DFT results

Compound; Space group; Case; Method; Result
Al-W-Mo compound AlWMo; No. 44; pressurized to 4 GPa; DFT-PBE; "DOS near E_F (about ±0.2 eV) 0.631 states/eV per atom; average electron speed at the Fermi level 4.915 10⁵ m/s"
Au4ClN; No. 119; -; DFT-PBEsol; DOS near E_F (about ±0.2 eV) 0.222 states/eV per atom